DFT results

V4O10H (Aem2, #39); r2SCAN+U; theoretical density: 3.28 g/cm3; energy relative to competing phases: 38 meV atom⁻¹